DFT results

| compound | system | functional | remark | electron-impact ionization rate constant (Maxwellian EEDF, Te = 2 eV) [m³/s] | electron-impact ionization rate constant (Maxwellian EEDF, Te = 3 eV) [m³/s] | electron-impact ionization rate constant (Maxwellian EEDF, Te = 5 eV) [m³/s] | electron-impact ionization rate constant (Maxwellian EEDF, Te = 10 eV) [m³/s] |
|---|---|---|---|---|---|---|---|
| gaseous Ta(O)Me | name: methyloxotantalum | binary-encounter-Bethe (BEB) theory on Hartree-Fock orbitals with an ωB97M-V threshold | not checked against measurements; Hartree-Fock's electronic state may differ from DFT's; spin-contaminated | 8.2e-16 | 4.2e-15 | 2e-14 | 8e-14 |
| gaseous Ti(vinyl)4 | name: tetravinyltitanium | binary-encounter-Bethe (BEB) theory on Hartree-Fock orbitals with an ωB97M-V threshold | not checked against measurements; Hartree-Fock's electronic state may differ from DFT's | 7.1e-16 | 5.5e-15 | 3.4e-14 | 1.7e-13 |
| gaseous AlCl(OMe) | name: chloro(methoxo)aluminium | binary-encounter-Bethe (BEB) theory on Hartree-Fock orbitals with an ωB97M-V threshold | not checked against measurements | 3.4e-16 | 2.4e-15 | 1.4e-14 | 7.2e-14 |
| gaseous Hf(OMe)4(OH2) | name: aquatetramethoxohafnium | binary-encounter-Bethe (BEB) theory on Hartree-Fock orbitals with an ωB97M-V threshold | not checked against measurements; Hartree-Fock's electronic state may differ from DFT's | 4e-16 | 3.4e-15 | 2.4e-14 | 1.4e-13 |
| gaseous Hf(CH2SiMe3)Cl3 | name: trichloro(trimethylsilylmethyl)hafnium | binary-encounter-Bethe (BEB) theory on Hartree-Fock orbitals with an ωB97M-V threshold | not checked against measurements; Hartree-Fock's electronic state may differ from DFT's | 3.9e-16 | 4e-15 | 3.1e-14 | 1.8e-13 |
| gaseous SiH2(OSiH3) | name: dihydrido(siloxo)silicon | binary-encounter-Bethe (BEB) theory on Hartree-Fock orbitals with an ωB97M-V threshold | not checked against measurements | 3.4e-16 | 2.3e-15 | 1.3e-14 | 6.6e-14 |
| gaseous BMe3(NMe3) | name: trimethyl(trimethylamine)boron | binary-encounter-Bethe (BEB) theory on Hartree-Fock orbitals with an ωB97M-V threshold | not checked against measurements | 4.9e-16 | 3.9e-15 | 2.7e-14 | 1.4e-13 |
| gaseous NMe3 | name: trimethylamine | binary-encounter-Bethe (BEB) theory on Hartree-Fock orbitals with an ωB97M-V threshold | not checked against measurements | 3.2e-16 | 2.1e-15 | 1.3e-14 | 7e-14 |
| gaseous Rh(EtCp)(CO) | name: carbonyl(ethylcyclopentadienyl)rhodium | binary-encounter-Bethe (BEB) theory on Hartree-Fock orbitals with an ωB97M-V threshold | not checked against measurements; Hartree-Fock's electronic state may differ from DFT's; a ground state's spin is unsure | 1.3e-15 | 7e-15 | 3.6e-14 | 1.7e-13 |
| gaseous Rh(C2H4) | name: (ethylene)rhodium | binary-encounter-Bethe (BEB) theory on Hartree-Fock orbitals with an ωB97M-V threshold | not checked against measurements; Hartree-Fock's electronic state may differ from DFT's | 8.2e-16 | 4.8e-15 | 2.4e-14 | 1e-13 |
| gaseous Sb(OEt)3 | name: triethoxoantimony | binary-encounter-Bethe (BEB) theory on Hartree-Fock orbitals with an ωB97M-V threshold | not checked against measurements | 3.5e-16 | 3.3e-15 | 2.4e-14 | 1.4e-13 |
| gaseous GaH2(OH2) | name: aquadihydridogallium | binary-encounter-Bethe (BEB) theory on Hartree-Fock orbitals with an ωB97M-V threshold | not checked against measurements | 7e-16 | 3.4e-15 | 1.5e-14 | 5.7e-14 |
| gaseous SiCl3(OAc) | name: (acetato)trichlorosilane | binary-encounter-Bethe (BEB) theory on Hartree-Fock orbitals with an ωB97M-V threshold | not checked against measurements | 1.8e-16 | 2e-15 | 1.6e-14 | 1e-13 |
| gaseous Si(OH)2 | name: dihydroxosilicon | binary-encounter-Bethe (BEB) theory on Hartree-Fock orbitals with an ωB97M-V threshold | not checked against measurements | 1.8e-16 | 1.4e-15 | 8.4e-15 | 4.3e-14 |
| gaseous InH2I | name: dihydridoiodoindium | binary-encounter-Bethe (BEB) theory on Hartree-Fock orbitals with an ωB97M-V threshold | not checked against measurements | 5.5e-16 | 3.9e-15 | 2.1e-14 | 9.1e-14 |
| gaseous BCl3(OMe2) | name: trichloro(dimethyl ether)boron | binary-encounter-Bethe (BEB) theory on Hartree-Fock orbitals with an ωB97M-V threshold | not checked against measurements | 2.9e-16 | 2.8e-15 | 2e-14 | 1.1e-13 |
| gaseous SnMe2Et | name: ethyldimethyltin | binary-encounter-Bethe (BEB) theory on Hartree-Fock orbitals with an ωB97M-V threshold | not checked against measurements | 8.9e-16 | 5.1e-15 | 2.7e-14 | 1.2e-13 |
| gaseous Si(NH2)(NMe2) | name: amido(dimethylamido)silicon | binary-encounter-Bethe (BEB) theory on Hartree-Fock orbitals with an ωB97M-V threshold | not checked against measurements | 6.1e-16 | 3.9e-15 | 2.1e-14 | 1e-13 |
| gaseous ZrCpF2 | name: (cyclopentadienyl)difluorozirconium | binary-encounter-Bethe (BEB) theory on Hartree-Fock orbitals with an ωB97M-V threshold | not checked against measurements; Hartree-Fock's electronic state may differ from DFT's | 7.8e-16 | 4.3e-15 | 2.2e-14 | 1.1e-13 |
| gaseous AlCl2(dmp) | name: dichloro(3-dimethylaminopropyl)aluminium | binary-encounter-Bethe (BEB) theory on Hartree-Fock orbitals with an ωB97M-V threshold | not checked against measurements | 4.2e-16 | 3.8e-15 | 2.8e-14 | 1.5e-13 |
| gaseous SiMe3I | name: iodotrimethylsilane | binary-encounter-Bethe (BEB) theory on Hartree-Fock orbitals with an ωB97M-V threshold | not checked against measurements | 7.6e-16 | 5.2e-15 | 3e-14 | 1.4e-13 |
| gaseous AsH2(SiH3) | name: (silyl)arsine | binary-encounter-Bethe (BEB) theory on Hartree-Fock orbitals with an ωB97M-V threshold | not checked against measurements | 3.2e-16 | 2.5e-15 | 1.6e-14 | 7.5e-14 |
| gaseous AlCl3(thf) | name: trichloro(tetrahydrofuran)aluminium | binary-encounter-Bethe (BEB) theory on Hartree-Fock orbitals with an ωB97M-V threshold | not checked against measurements | 3.1e-16 | 3.2e-15 | 2.4e-14 | 1.4e-13 |
| gaseous RhCp(CO)(NCMe) | name: (acetonitrile)(carbonyl)(cyclopentadienyl)rhodium | binary-encounter-Bethe (BEB) theory on Hartree-Fock orbitals with an ωB97M-V threshold | not checked against measurements; Hartree-Fock's electronic state may differ from DFT's | 1.8e-15 | 8.9e-15 | 4.2e-14 | 1.9e-13 |